With HSE06+D3(BJ), we obtain for a sheet of Mn2CoO6 (space group P-31m) (1 layer) (remark: doubtful: it includes the strain energy of another functional's geometry) a formation enthalpy of -1.3 eV/atom.
Calculations on Ta3V3Nb (space group R-3) with PET-OMat-S (machine-learned potential) yield a formation enthalpy of 0.0 eV/atom.